Computed values

We ran DFT-r2SCAN on InZnPtSc in F$\bar{4}$3m and found that its Re ε$_{r}$ at 633 nm wavelength is -4.4 and its Im(ε) at 633 nm is 14.
When RuFe$_{4}$Sc in F$\bar{4}$3m is calculated with DFT-r2SCAN, the Re ε$_{r}$ at 633 nm wavelength is -6.9 and the Im(ε) at 633 nm is 34.
We ran DFT-r2SCAN on Rh$_{3}$LaGe$_{2}$ in P6/mmm and found that its Re ε$_{r}$ at 633 nm wavelength is 0.20 and its Im(ε) at 633 nm is 22.
When Pd$_{7}$SbAs$_{2}$ in I4/mmm is calculated with DFT-r2SCAN, the Re ε$_{r}$ at 633 nm wavelength is -6.3 and the Im(ε) at 633 nm is 15.
When ordered PdSn$_{0.5}$Si$_{0.5}$ in P2$_{1}$/m is calculated with DFT-r2SCAN, the Re ε$_{r}$ at 633 nm wavelength is -3.1 and the Im(ε) at 633 nm is 20.
We ran DFT-r2SCAN on Ba2YCu4O8 in Cmmm and found that its Re ε$_{r}$ at 633 nm wavelength is 1.7 and its Im(ε) at 633 nm is 4.7.
When TiRh2Ir in P4/mmm is calculated with DFT-r2SCAN, the Re ε$_{r}$ at 633 nm wavelength is 8.9 and the Im(ε) at 633 nm is 45.
When PdNb$_{8}$Ge$_{2}$Sb$_{4}$ in I$\bar{4}$2m is calculated with DFT-r2SCAN, the Re ε$_{r}$ at 633 nm wavelength is 1.8 and the Im(ε) at 633 nm is 23.
When CuNiSr$_{2}$Ge$_{4}$ in Amm2 is calculated with DFT-r2SCAN, the Re ε$_{r}$ at 633 nm wavelength is 0.80 and the Im(ε) at 633 nm is 12.
We ran DFT-r2SCAN on Rh$_{2}$BaSi$_{2}$ in Fddd and found that its Re ε$_{r}$ at 633 nm wavelength is 0.10 and its Im(ε) at 633 nm is 9.6.
We ran DFT-r2SCAN on AuP$_{3}$ in Pmmn and found that its Re ε$_{r}$ at 633 nm wavelength is 14 and its Im(ε) at 633 nm is 7.7.
We ran DFT-r2SCAN on SnMnMo$_{2}$N in P4/mmm and found that its Re ε$_{r}$ at 633 nm wavelength is -2.6 and its Im(ε) at 633 nm is 23.
We ran DFT-r2SCAN on GaAuSrBa in Amm2 and found that its Re ε$_{r}$ at 633 nm wavelength is -2.4 and its Im(ε) at 633 nm is 9.0.
We ran DFT-r2SCAN on VRu3Ga2 in P4/mmm and found that its Re ε$_{r}$ at 633 nm wavelength is 18 and its Im(ε) at 633 nm is 33.
We ran DFT-r2SCAN on Al$_{2}$Cu$_{3}$Pd in C2/m and found that its Re ε$_{r}$ at 633 nm wavelength is -7.9 and its Im(ε) at 633 nm is 8.7.
We ran DFT-r2SCAN on Au$_{3}$Na$_{2}$Si$_{2}$ in C2/m and found that its Re ε$_{r}$ at 633 nm wavelength is 0.15 and its Im(ε) at 633 nm is 15.